Calculated properties

At the r²SCAN ΔSCF on r²SCAN+rVV10 geometries level, a Sb atom (in Br2Sb; bonded to 2 Br, and to O of the surface) of the adsorbed product of the step O-H* + SbBr3 → O-SbBr2* + HBr on α-cristobalite SiO$_{2}$(101) slab with single (Q3) silanols at a coverage of 4.9 nm⁻² (adsorption density 0.61 nm⁻²) (remark: not checked against measurements; the product may have lower forms; less sure, as electrons probably drifted into a level that the hole pulls down) shows an antimony 3d5/2 core-electron binding energy shift (ΔCEBE) from Sb bonded to 3 Br in gaseous SbBr$_{3}$ of -0.76 eV and a Sb 3d5/2 core-level shift minus its initial-state part, relative to Sb bonded to 3 Br in gas-phase SbBr$_{3}$ of -0.50 eV.